formula	symmetry	method	remark	result
Al4Ir3Os	Im-3m, cubic	PBEsol	-	density 13.62 g/cm³; energy above competing phases -9 meV/atom; states at Fermi level 0.15 per eV per atom
TaTiBaNaO6	R3m, rhombohedral	r²SCAN	-	volume 13 Å³ per atom
V3N	Cmc21, orthorhombic	r²SCAN	the magnetic order is undecided	largest atomic moment 0.31 μB; magnetisation 0.08 T; size of the spin polarisation at Fermi level 14 %; lead of parallel spins over the best other order -1 meV per magnetic atom
SnSr3I2	Fddd, orthorhombic	HSE06	-	calculated band gap 0.8 eV